First-principles data

Task: estimate the DFT-LDA result for Co₃NiPt (space group R3m, #160).
Answer: magnetic moment 1.17 μB/atom

Q: What does PBE+U give for CdMn₃O₈Te (space group Fdd2, #43)?
A: The magnetic moment is 0.00 μB/atom.

Task: estimate the r2SCAN meta-GGA result for VRh7 (space group P-6m2) (on the lattice of VCo7).
Answer: elastic constant C33 1249 GPa, elastic constant C44 193.3 GPa, Poisson's ratio (Hill average) 0.343, longitudinal speed of sound in a polycrystal 8.634 km/s, transverse speed of sound in a polycrystal 4.218 km/s and elastic Debye temperature 637.2 K

Task: estimate the DFT (PBEsol) result for K₂P₂Rb₂Zn (space group R3̄m, #166).
Answer: shear modulus (Hill average) 8.53 GPa, Young's modulus (Hill average) 21.92 GPa, elastic constant C11 30.44 GPa, elastic constant C12 11.45 GPa and elastic constant C13 6.60 GPa

Task: estimate the rev-vdW-DF2 result for O₃Pb₂ (space group R3̄, #148).
Answer: calculated band gap 0.91 eV

Task: estimate the HSE06+D3 result for C₉H₉NO₂ (space group P1̄, #2) (-2.4% (001) biaxial strain).
Answer: calculated smallest direct gap 4.056 eV, energy relative to the unstrained cell 1.168 meV/atom and mean in-plane stress, positive in tension -0.694 GPa

Q: What does GFN1-xTB (tight binding) give for AsGa₃In₂P₄ (space group Cm, #8) (uniaxially strained by +2% along [100])?
A: The volume is 24.0 Å³/atom.

Q: What does r2SCAN meta-GGA give for CoTa (space group Pm-3m) (remark: not the ground state)?
A: The volume is 14.5 Å³/atom.

Q: What does SevenNet-l3i5 (machine-learned potential) give for Rh8Fe (space group I4/mmm)?
A: The bulk modulus is 256 GPa.

Q: What does SevenNet-0 (machine-learned potential) give for N₂PbZr (space group R3̄m, #166)?
A: The formation energy is -0.57 eV/atom.

Task: estimate the DFT (PBEsol) result for Mg₂NbO₆Sc (space group Fm3̄m, #225).
Answer: electron effective mass 0.27 m_e

Q: What does r2SCAN meta-GGA give for CoFe₅Pd₃Pt (space group Pmm2, #25)?
A: The magnetic moment is 1.89 μB/atom.